compound, symmetry, case, theory, remark, result
NiAl, Pm-3m, "under a constant hydrostatic pressure of 4 GPa, in shear on (110) along [001], other stresses relaxed, stress and strain counted from the hydrostatic state", RPBE, not checked against measurements; in r2SCAN an instability sets in before the peak, ideal shear strength τ_max (first peak of true stress vs. strain) 16.3 GPa; engineering shear strain γ_m corresponding to the stress maximum 24.5 %
ordered Hf0.5Zr0.5O2, #7, "H_i-Sc_Hf pair, polar orthorhombic phase, Hf and Zr in alternate (001) planes, charge -2, atom: Hf with 1 H at 2.00 Å and 7 O at 2.07 to 2.43 Å, 2.0 Å from the defect", r2SCAN, -, net Bader charge on Hf in the ground state 2.59 e; defect-induced change in the Bader charge on hafnium -0.07 e
a-In-Zn-O (cation ratio In:Zn = 1:3), -, "H atom (neighbours Zn at 1.70 Å (which has 3 O), Zn at 1.79 Å (4 O); nearest O at 2.50 and 2.61 Å) at an O vacancy with one H 2.4 Å away (charge -1; as H on metal; the missing O was bonded to 1 In and 3 Zn; the metals nearest to the vacant site are In at 1.7 Å, Zn at 1.8 Å, Zn at 2.0 Å, Zn at 2.3 Å and In at 3.3 Å)", LAK on r2SCAN geometries, "such values missed their lab check, which had only other elements; a learned potential made the glass; it may ionize in a larger cell; metals trap two of the electrons, and in HSE06 such forms are almost never as stable as charge +1; the sign means little, as η is near 1", ²H quadrupolar coupling constant (C_Q) -0.032 MHz; quadrupolar asymmetry parameter η_Q 0.93
gas-phase oxidative addition Rh(EtCp)(CO) + HBr → RhH(EtCp)Br(CO), -, -, ωB97X-D3(BJ), -, Hirshfeld partial charge on the Rh atom of the first reactant 0.21 e; R_Br–H (reacting bond in reactant 2) 1.42 Å; Mayer bond order of the second reactant's reacting bromine–hydrogen bond 0.99; Br Hirshfeld charge (reactant 2) -0.10 e
baddeleyite (zirconia), -, "C_i, M_tot = 1 μ_B at q = -3, M_tot = 0 μ_B at q = -4, metastable state at q = -4", DD-r2SCAN, "one charge is never the lowest (negative U); the same atoms are lower as another defect; such barriers missed their lab check, and real ones can be far lower", "E_b,n (classical, CC diagram, q = -3 before capture) 0.00 eV; non-radiative electron-capture barrier by Marcus theory, starting from charge state -3 0.00 eV"
cyclo-CH2CH2CHCHCH adsorption structure on Ti5Si3(0001) with Si/Ti surface termination, -, -, rev-vdW-DF2, the program warned about an electronic state, "q_ads (Bader) -1.24 e; adsorbate-induced work function change, one adsorbate per 1.44 nm² -0.43 eV; largest harmonic frequency of the adsorbed species 3045 cm^-1"
RhAl, Pm-3m, "Mo migration by the vacancy mechanism, on Al's site, paired with a vacancy of Al, rich limits set by the pure elements or spontaneous vacancies, ignoring other compounds", PBEsol on r2SCAN geometries, the same calculation in r2SCAN missed its lab check; diffusion in real samples may be far faster, Rh-rich activation energy for diffusion via equilibrium vacancies 3.03 eV; Al-rich activation energy for diffusion via equilibrium vacancies 4.96 eV
hydroxylated α-cristobalite SiO2(101) with 4.9 single silanols per nm², -, "reaction O-GaEt2* + O3 → O-GaEt(CH2CH2-OOOH)* (oxidant's insertion; following O-H* + GaEt3 → O-GaEt2* + C2H6; the grafted Ga is bonded to one O and one OH of the surface), periodic surface cell, 1.63 nm²", ωB97M-V//r2SCAN+rVV10, not checked against measurements; an electron probably moves on adsorption; the surface has already gained unpaired spins, binding energy before reaction (negative if bound) -0.74 eV
amorphous-phase As2Se3, -, one CO2 molecule, r2SCAN+rVV10, "not checked against measurements; a learned potential made the glass; in some cells a lower path may be missing, or the top is approximate, as no saddle converged", "activation energy for permeation, from the gas phase to the top of the easiest path through the glass (median of 5 cells) 0.90 eV; ZPE-corrected permeation barrier (highest point on the lowest-barrier path through the glass, relative to the free gas, median of 5 cells) 0.92 eV; median migration energy E_m of 5 model cells (deepest site to the peak of the lowest-barrier path across the glass) 1.14 eV; median ZPE-corrected diffusion barrier over 5 cells, from the most stable site to the highest point of the easiest path through the amorphous network 1.13 eV"
the reaction CH3C(CH)O* → CH3CCH* + O* on Ir(100), -, -, harmonic transition-state theory on RPBE//rev-vdW-DF2, -, "log10(k_f/s⁻¹) at 200 °C 3.3; log10(k_f/s⁻¹) at 300 °C 5.0; log10(k_f/s⁻¹) at 400 °C 6.2; log10 of the reverse rate coefficient in s⁻¹ per surface site at 300 °C, for unit coverages of the reacting species 1.2"
amorphous indium gallium zinc oxide with an atomic ratio of In:Ga:Zn = 1:2:1, -, "Ga atom (bonded to 4 O; 3.11 Å from the defect) at interstitial H (charge -1; as a hydroxyl; nearest metals Zn at 2.3 Å, Zn at 2.4 Å, Ga at 2.6 Å, Zn at 2.8 Å and Ga at 3.1 Å)", HSE06 on r2SCAN geometries, "such values missed their lab check; a learned potential made the glass; metals trap two of the electrons, and in HSE06 such forms are almost never as stable as charge +1; the sign means little, as η is near 1", ⁷¹Ga quadrupolar coupling constant C_Q 11.6 MHz
"WCl6 + Al(N(CH3)2)3 → W(N(CH3)2)Cl5 + Al(N(CH3)2)2Cl (ligand exchange, gas phase)", -, -, transition-state theory with Eckart tunneling on PBE0-D3(BJ)//ωB97X-D3(BJ) (ωB97X-V for some structures), not checked against measurements, base-10 logarithm of the limiting high-pressure rate constant k_∞ in cm³ molecule⁻¹ s⁻¹ at 100 °C -14.1; base-10 logarithm of the limiting high-pressure rate constant k_∞ in cm³ molecule⁻¹ s⁻¹ at 200 °C -14.3; base-10 logarithm of the limiting high-pressure rate constant k_∞ in cm³ molecule⁻¹ s⁻¹ at 300 °C -14.5; base-10 logarithm of the limiting high-pressure rate constant k_∞ in cm³ molecule⁻¹ s⁻¹ at 400 °C -14.6
"4H-SiC(000-1):H (1 ML, one H per top C atom)", -, "etch step (*Si)3CH + O(g) → (*Si)3C• + OH(g) (O• taking H), 0.98 nm^2 surface supercell", r2SCAN+rVV10, not checked against measurements; on the hexagonally stacked one of this polytype's two terraces, energy of the separated products relative to the separated reactants -0.32 eV
titanium disilicide, #63, "Ga solute, chemical-potential range limited by precipitation of the pure elements or by vacancies forming spontaneously, without other compounds as competing phases", PBEsol on r2SCAN geometries, the same calculation in r2SCAN missed its lab check, "equilibrium activation energy for diffusion by the Si vacancy mechanism, relative to its most stable site (Ti-rich limit) 0.84 eV; activation energy for Si-vacancy-mediated diffusion at equilibrium under Si-rich conditions, referenced to the most stable site 1.85 eV"
alpha-germanium, -, "Sn_Ge-S_Ge pair, charge-state-specific ground-state geometry", r2SCAN, -, "(+2/+1) defect level above the top of the valence band 0.02 eV; pressure dependence of the (+2/+1) level above E_V, d(E_T − E_V)/dP 9 meV/GPa; pressure coefficient of E_C − ε(+2/+1) 37 meV/GPa"
a-In-Ga-O (cation ratio In:Ga = 2:1), -, "In atom (bonded to 6 O; to 5 O without the defect; 2.71 Å from the defect) at interstitial H (charge +1; as a hydroxyl; nearest metals In at 2.5 Å, In at 2.6 Å, In at 2.7 Å, In at 2.7 Å and Ga at 3.2 Å)", HSE06 on r2SCAN geometries, "such values missed their lab check, which had only other elements; a learned potential made the glass", indium-115 quadrupolar coupling C_Q 197 MHz
monoclinic hafnium oxide, -, "Sc_Hf-In_Hf pair, charge -1, spin 1/2, about C1 symmetry, nucleus: O with 2 Hf at 2.01 to 2.12 Å and 1 In at 2.11 Å, 2.93 Å from the atom with the most spin", HSE06, "a lower, rearranged state exists", ¹⁷O A_iso -5.37 MHz; ¹⁷O anisotropic hfi parameter (A∥ − a)/2 -5.08 MHz; eQV_zz/h at the ¹⁷O nucleus -2.65 MHz; electric field gradient asymmetry parameter 0.64; net spin within the atom's Voronoi cell 0.027 electrons; s-projected spin magnetization within the atom's PAW sphere 0.001 electrons
otherwise hydrogen-terminated Si(110) surface, -, "loss peak (mostly the Si-H stretch of SiH bonded to three Si) in the infrared difference spectrum (after less before, reacting groups only, field normal to the surface, 20 cm-1 line width) of the step GaCl3(g) → GaCl2* + Cl* (at two bonded surface atoms (bare Si and bare Si)), supercell cross-section 1.3 nm²", r2SCAN+rVV10, not checked against measurements; the product may have lower forms, "lost infrared intensity, normalised to one cell and quoted for a single line of matching height 27 km/mol"
a-In-Ga-O (cation ratio In:Ga = 1:5), -, "Ga atom (bonded to 5 O at 1.84 to 2.27 Å), sample 5, generated by quenching, no defect introduced", LAK on r2SCAN geometries, "such values missed their lab check; a learned potential made the glass; the sign means little, as η is near 1", ⁷¹Ga quadrupolar coupling constant C_Q -17.6 MHz
attack of aqueous HF on SiH(SiH3)2–H (molecular model of Si) with Si–H bond rupture, -, "4 additional explicit water molecules, 1 M etchant, associative mechanism", PBE0-D3(BJ)/SMD//B3LYP-D4, this method missed its lab check, "Gibbs free energy of the reactant complex relative to the separated reactants at 25 °C 30.4 kJ/mol; Gibbs free energy of the intermediate (adduct) relative to the separated reactants at 25 °C 77.8 kJ/mol; ΔG(TS2) vs. separated reactants (Si-H breaks, 2 H transfers, 25 °C) 83.0 kJ/mol; Gibbs energy ΔG of the post-reactive complex relative to the reactants at infinite separation (25 °C) -10.8 kJ/mol"
clean (001) surface of InAs in the β2(2×4) structure, -, "reaction Si2H6(g) → SiH3* + SiH3* (dissociative adsorption; SiH3 goes to the In atom and SiH3 to the As atom) at a threefold atom at the trench's edge and the dimer atom that it bears (bare In and bare As), periodic surface cell, 2.96 nm²", RPBE//r2SCAN+rVV10, not checked against measurements; the path's product lies well above the lowest, reaction energy from separated reactants to product 0.85 eV
fluorinated anatase TiO2(101) surface holding 5.2 bridging and 5.2 terminal F per nm², -, "I atom (bonded to Ti of the surface) of reacted SiH2I2 (split into FH2ISi (with F from the slab, with no bond to the surface) and I (on Ti)), adsorbed at a surface density of 0.86 × 10¹⁴ per cm²", r2SCAN+rVV10, other products may be lower, adsorbate–surface I–Ti bond length 2.58 Å; vertical offset Δz from the highest non-H atom of the pre-adsorption surface 0.8 Å
the reaction Ni(iPr-amd)* + H* → Ni* + HiPr-amd* on Ni/Si-terminated NiSi(010) (axes b < a < c), -, "HiPr-amd: N,N'-diisopropylacetamidine, iPr-amd: N,N'-diisopropylacetamidinate", harmonic transition-state theory on optB88-vdW//rev-vdW-DF2, the same calculation in rev-vdW-DF2 missed its lab check on barriers, "log10 k_fwd (s⁻¹ per site, unit coverages) at 200 °C -2.0; log10 k_fwd (s⁻¹ per site, unit coverages) at 300 °C 0.7; log10 k_fwd (s⁻¹ per site, unit coverages) at 400 °C 2.6; log10 of the reverse rate coefficient in s⁻¹ per surface site at 300 °C, for unit coverages of the reacting species 4.5"
platinum, #225, migration of the helium interstitial, r2SCAN, "not checked against measurements; run without spin, though r2SCAN would give the crystal moments; in at least one functional the barrier is too small to resolve", migration barrier for 3D diffusion without ZPE correction 0.02 eV; ZPE-corrected migration barrier for 3D diffusion -0.01 eV